First-principles data

HSE predicts that a complex of a Cu interstitial defect and a La-for-Hf substitution in monoclinic hafnium(IV) oxide (charge +1, spin 1/2, about C1 symmetry, nucleus: O with 1 Cu at 1.91 Å, 2 Hf at 2.14 to 2.15 Å and 1 La at 2.42 Å, 1.91 Å from the atom with the most spin) has a ¹⁷O principal hyperfine coupling constant (smallest in magnitude) of -13.3 MHz, a ¹⁷O HFC principal value Aii (second largest in magnitude) of -13.4 MHz, a ¹⁷O principal hyperfine coupling constant (largest in magnitude) of -62.7 MHz and an A_iso^core(¹⁷O) of 13.1 MHz. HSE gives a complex of a native Ga interstitial and a Ca-for-Ga substitution in beta-gallium sesquioxide (charge +1, spin 1/2, on the Ga site with 6 O at a mean 2.00 Å, about C1 symmetry, nucleus: Ga with 4 O at 1.82 to 2.12 Å and 1 Ga at 2.47 Å, part of the defect and with the most spin) (remark: this charge is never the stable one) a ⁶⁹Ga quadrupole coupling constant of -17.4 MHz, an asymmetry parameter of the electric-field-gradient (EFG) tensor of 0.53, a Voronoi spin population of the atom of 0.283 electrons, a s-orbital spin population in the atom's PAW sphere of 0.108 electrons, a p-orbital spin population in the atom's PAW sphere of 0.100 electrons and a d-projected spin magnetization within the atom's PAW sphere of 0.025 electrons.